## ZrSc5Ru8In2 (space group P2/m, no. 10)
DFT-r2SCAN results
Zr-site bond length averaged over the 8 nearest neighbours: 2.757 angstrom